DFT results

PBEsol run on WIn₃ in #225 (remark: doubtful: the cell and its end members may not have kept one structure) finished: ΔE_mix vs. Im3̄m W and Im3̄m In = 870.1 meV per atom